Calculated properties

At the AM05 level, ordered In₀.₁₂₅Ga₀.₆₂₅Al₀.₂₅P₀.₇₅Sb₀.₂₅ in Pm, #6 shows an alloy formation enthalpy from the R3m parent compounds In₃AlP₃Sb and Ga₃AlP₃Sb of 25.15 meV per atom.